DFT results

| Compound | Case | Theory | Remark | Apparent activation barrier, referenced to the gas-phase reactant [eV] |
|---|---|---|---|---|
| the reaction CH3CH2I* → C2H5* + I* on Mo(110) precovered with 1.8 CH2CHCHCH2 per nm² | 1.12 nm² cell | RPBE//rev-vdW-DF2 | the layer has a lower arrangement that the search missed; any barrier to entering the layer is left out; the saddle is mainly another motion than the bond's breaking; further bonds break past the saddle | -0.08 |